With TPSS, we obtain for ZrPdPtGe2 in I-4m2 (remark: doubtful: it includes the strain energy of another functional's geometry) an E_form of -0.59 eV per atom.